{"compound": "rhombohedral GaBAs₂", "space_group": "R3m", "system": "-1% biaxial strain in the (10-10) plane", "method": "CHGNet 0.3.0 (machine-learned potential)", "strain-induced change in total energy [meV/atom]": 1.540, "average in-plane stress (tensile positive) [GPa]": -1.373}
{"compound": "monoclinic BiSbAs₂O₈", "space_group": "Pm", "system": "+3% uniaxial strain along [001]", "method": "rVV10", "strain-induced change in total energy [meV/atom]": 1.919, "σ (uniaxial, tension positive) [GPa]": 1.341}
{"compound": "BaSrHfZrO6", "space_group": "Pmmm", "system": "+1% uniaxial strain along [001], other dimensions held", "method": "DFT (PBEsol)", "strain-induced change in total energy [meV/atom]": 1.261, "σ (uniaxial, tension positive) [GPa]": 2.870}
{"compound": "SnO", "system": "atomically thin sheet, +2.25% uniaxial strain in its plane, at right angles to a shortest lattice vector", "method": "DFT (PBE)", "strain-induced change in total energy [meV/atom]": -0.115, "uniaxial stress as force per unit width (positive for tension) [N/m]": -0.052}
{"compound": "Zn2SeTe", "space_group": "R3m", "system": "-2.4% biaxial strain in the (0001) plane", "method": "DFT (PBEsol)", "strain-induced change in total energy [meV/atom]": 12.24}
{"compound": "orthorhombic NiCo₃Si₈", "space_group": "Cmmm", "system": "-0.5% biaxial strain in the (001) plane", "method": "GFN1-xTB (tight binding)", "strain-induced change in total energy [meV/atom]": 0.346, "average in-plane stress (tensile positive) [GPa]": -0.907}
{"compound": "tetragonal AgLiClBr", "space_group": "P4/mmm", "system": "-2.4% biaxial strain in the (100) plane", "method": "DFT (PBE)", "strain-induced change in total energy [meV/atom]": 4.493, "average in-plane stress (tensile positive) [GPa]": -1.266}
{"compound": "orthorhombic Nb₂TaP₃", "space_group": "Imm2", "system": "+2.25% shear strain between [010] and [100]", "method": "DFT (PBEsol)", "strain-induced change in total energy [meV/atom]": 4.971, "shear component of the stress tensor [GPa]": 4.559}
{"compound": "orthorhombic SiPBr", "space_group": "Ima2", "system": "+3% uniaxial strain along [001], other dimensions held", "method": "PBE+D3(BJ)", "strain-induced change in total energy [meV/atom]": 1.312, "σ (uniaxial, tension positive) [GPa]": 0.552}
{"compound": "trigonal ordered In₀.₅Al₀.₅N", "space_group": "P3m1", "system": "+2% biaxial strain in the (10-10) plane", "method": "DFT (PBEsol)", "strain-induced change in total energy [meV/atom]": 9.759, "average in-plane stress (tensile positive) [GPa]": 6.039}
{"compound": "SnSSe", "system": "atomically thin sheet, +3% biaxial strain in its plane", "method": "DFT (PBEsol)", "strain-induced change in total energy [meV/atom]": 17.21, "average in-plane stress σ2D (+ tensile, − compressive) [N/m]": 2.199}
{"compound": "tetragonal ordered Ga₀.₅Al₀.₅P", "space_group": "P4̄m2", "system": "+1.6% uniaxial strain along [100], other dimensions held", "method": "DFT (PBE)", "strain-induced change in total energy [meV/atom]": 2.414, "σ (uniaxial, tension positive) [GPa]": 2.377}